DFT results

Calculations on the etch step (*Si)2(*SiH)Si(NH2) + H2O(g) → (*Si)2Si(NH2)(OH) + *SiH2 (H2O breaking the Si-Si dimer bond) on Si(100)-(2×1):H with one H per dimer atom (1.18 nm² cell) with rev-vdW-DF2//r2SCAN+rVV10 (remark: r2SCAN+rVV10 missed its lab check on barriers) yield an activation barrier (from the adsorbed state) of 1.28 eV, a transition-state energy (relative to the separated reactants) of 0.95 eV and a reverse barrier of 1.85 eV.
Calculations on the reaction O-Hf(NEtMe)3* + MeOH → O-Hf(NEtMe)2(OMe)* + HNEtMe (co-reactant's ligand exchange; following O-H* + Hf(NEtMe)4 → O-Hf(NEtMe)3* + HNEtMe; the grafted Hf is bonded to one O and one OH of the surface) on α-cristobalite SiO2(101) surface with a single-silanol density of 4.9 nm⁻² (1.63 nm² cell) with RPBE//r2SCAN+rVV10 (remark: r2SCAN+rVV10 missed its lab check on barriers; a barrierless path may exist) yield an activation barrier (from the adsorbed state) of 0.18 eV, a transition-state energy (relative to the separated reactants) of 0.10 eV, a reverse barrier (from the adsorbed products) of 0.47 eV and an overall barrier (largest rise from any state to a later one, desorption included) of 0.18 eV.